DFT results

[r²SCAN] Ir2O2F3 (C2/c): one-dimensional rms displacement of Ir atoms at 0 K = 0.025 Å, one-dimensional rms displacement of O atoms at 0 K = 0.051 Å, one-dimensional rms displacement of F atoms at 0 K = 0.056 Å
[r²SCAN] LaCu2Si2 (I4/mmm): one-dimensional rms displacement of La atoms at 0 K = 0.033 Å, one-dimensional rms displacement of Cu atoms at 0 K = 0.046 Å, one-dimensional rms displacement of Si atoms at 0 K = 0.049 Å
[r²SCAN] Mg2Sn3O8 (C2/m): one-dimensional rms displacement of Mg atoms at 0 K = 0.052 Å, one-dimensional rms displacement of Sn atoms at 0 K = 0.031 Å, one-dimensional rms displacement of O atoms at 0 K = 0.053 Å
[r²SCAN] ErAsTe (Pnma): one-dimensional rms displacement of Er atoms at 0 K = 0.033 Å, one-dimensional rms displacement of As atoms at 0 K = 0.041 Å, one-dimensional rms displacement of Te atoms at 0 K = 0.036 Å
[r²SCAN] ordered Mg0.125Zn0.875Se (F-43m): one-dimensional rms displacement of Mg atoms at 0 K = 0.059 Å, one-dimensional rms displacement of Zn atoms at 0 K = 0.049 Å, one-dimensional rms displacement of Se atoms at 0 K = 0.042 Å
[r2SCAN+U] LaCrSeO6 (P-31c): one-dimensional rms displacement of La atoms at 0 K = 0.035 Å, one-dimensional rms displacement of Cr atoms at 0 K = 0.037 Å, one-dimensional rms displacement of Se atoms at 0 K = 0.032 Å, one-dimensional rms displacement of O atoms at 0 K = 0.055 Å
[r²SCAN] CrB-type YSi: one-dimensional rms displacement of Y atoms at 0 K = 0.037 Å, one-dimensional rms displacement of Si atoms at 0 K = 0.050 Å
[r²SCAN] Rb2Cu2TiS4 (P42/mcm): one-dimensional rms displacement of Rb atoms at 0 K = 0.053 Å, one-dimensional rms displacement of Cu atoms at 0 K = 0.052 Å, one-dimensional rms displacement of Ti atoms at 0 K = 0.042 Å, one-dimensional rms displacement of S atoms at 0 K = 0.054 Å